1. SiOCH model surface of methylated a-SiO2 (2.8 Si-CH3/nm², 1.4 OH/nm²), reaction O-H* + SnCl4 → O-SnCl3* + HCl, A = 1.45 nm², P = 10 Pa: transition-state theory on ωB97M-V//r2SCAN+rVV10 (remark: r2SCAN+rVV10 missed its lab check on sticking probabilities; one patch of a glass that a learned potential made; the slab may have a lower form) log10 of the site-normalized net reaction rate in s⁻¹ at 150 °C, with competing channels neglected -3.9, log10 of the site-normalized net reaction rate in s⁻¹ at 250 °C, with competing channels neglected -3.3, log10 of the site-normalized net reaction rate in s⁻¹ at 350 °C, with competing channels neglected -2.8, log10 of the site-normalized net reaction rate in s⁻¹ at 450 °C, with competing channels neglected -2.4